We ran DFT-PBEsol on the Sn atom at the [1-210]-axis symmetric tilt grain boundary on the (20-21) plane of hcp Ru (areal solute density 1/0.72 nm⁻²) (remark: only its sign in r2SCAN was checked against measurements) and found that its solute-induced change in the work of separation per solute atom in the Rice-Wang model, lowest-energy site on either fracture surface (negative = embrittling) is -1.77 eV.

We ran DFT-HSE06 on a missing nitrogen atom adjacent to calcium incorporated on the aluminum sublattice (VN–CaAl) in wurtzite AlN (charge -1, spin 1/2, about C1 symmetry, nucleus: N with 4 Al at 1.87 to 1.93 Å, 4.84 Å from the atom with the most spin) and found that its a_iso(¹⁴N) is 19.3 MHz, its dipolar hyperfine coupling T of ¹⁴N (A∥ = A_iso + 2T) is 1.64 MHz, its quadrupolar coupling constant CQ for nitrogen-14 is 0.17 MHz, its asymmetry parameter of the electric-field-gradient (EFG) tensor is 0.69, its Voronoi atomic spin population ρ is 0.041 electrons and its s contribution to the site's PAW-sphere spin magnetisation is 0.006 electrons.

When the aqueous [Ti(C2O4)2(OH)(H2O)]⁻ ion (distorted octahedral, singlet, ligand bound by 4 carboxyl O; ligand, in any protonation state: oxalate) is calculated with ωB97M-V/SMD//B3LYP-D4 with no outer waters, the lowest Ti–O(carboxyl) Wiberg bond index is 0.49, the highest WBI among the bonds from Ti to the ligand's carboxyl O atoms is 0.62, the WBI(Ti–OH) is 1.13 and the Ti–O(water) Wiberg bond order is 0.36.

When gaseous LuF3 (name: lutetium trifluoride) is calculated with G0W0@ωB97X-D3(BJ)//ωB97X-D3(BJ) (remark: not checked against measurements), the binding energy of occupied level 1 counted down from the HOMO, degenerate levels counted once is 13.9 eV, the binding energy of occupied level 2 counted down from the HOMO, degenerate levels counted once is 14.0 eV, the binding energy of occupied level 3 counted down from the HOMO, degenerate levels counted once is 14.4 eV, the binding energy of occupied level 4 counted down from the HOMO, degenerate levels counted once is 14.9 eV, the binding energy of occupied level 5 counted down from the HOMO, degenerate levels counted once is 15.0 eV and the binding energy of occupied level 6 counted down from the HOMO, degenerate levels counted once is 17.3 eV.